r2SCAN+U run on CoLi2Si2O6 (Fdd2) finished: maximum spin moment within an atomic sphere = 2.50 μB, stabilization energy of the best altermagnetic state over the best competing magnetic state = -1.6 meV per magnetic atom
r2SCAN+U run on LuCoO2 (R-3m) finished: maximum spin moment within an atomic sphere = 1.84 μB
r2SCAN run on IrV (Cmmm) finished: maximum spin moment within an atomic sphere = 0.68 μB
r2SCAN run on Ir3Rh3Cr2 (Pm) finished: maximum spin moment within an atomic sphere = 2.31 μB
r2SCAN+rVV10 run on EuTlS2 (R-3m) finished: maximum spin moment within an atomic sphere = 6.38 μB
r2SCAN run on Sn2AlTi8 (C2/m) finished: maximum spin moment within an atomic sphere = 0.73 μB
r2SCAN run on ZnAu6V (P4/mmm) finished: maximum spin moment within an atomic sphere = 2.69 μB
r2SCAN run on Cu2Ti3O8 (C2/m) finished: maximum spin moment within an atomic sphere = 0.66 μB
r2SCAN run on Ta4MnGe (P4/mcc) finished: maximum spin moment within an atomic sphere = 1.99 μB
r2SCAN run on In4Co2La3 (P-6) finished: maximum spin moment within an atomic sphere = 1.81 μB
r2SCAN run on RuRbCs2O4 (C2) finished: maximum spin moment within an atomic sphere = 0.47 μB
r2SCAN+U run on Ba4CaMn2MoO12 (R3m) finished: maximum spin moment within an atomic sphere = 2.54 μB